With LAK on r²SCAN geometries, we obtain for a Ga atom (bonded to 4 O; 2.47 Å from the defect) at interstitial H (charge +1; as a hydroxyl; nearest metals Ga at 2.5 Å, Ga at 2.7 Å, In at 2.8 Å, Ga at 3.3 Å and Ga at 3.9 Å) in amorphous InGaZnO4 of low density (4.75 g/cm³) (remark: such values missed their lab check; a learned potential made the glass; includes a lasting rearrangement of the glass) a ⁷¹Ga C_Q of 19.8 MHz.